When the Ga_Al–Mg_Al center in aluminum nitride (charge 0, spin 1/2, about Cs symmetry, nucleus: N with 3 Al at 1.84 to 1.88 Å and 1 Mg at 1.99 Å, 3.31 Å from the atom with the most spin, mean of 2 alike) is calculated with HSE06, the a_iso(¹⁴N) is 1.68 MHz, the ¹⁴N anisotropic hyperfine constant b (A∥ = a + 2b) is 2.28 MHz, the Voronoi spin population of the atom is 0.042 electrons, the PAW-sphere s spin population of the atom is 0.001 electrons and the local p-channel spin population (PAW-sphere projection) is 0.030 electrons.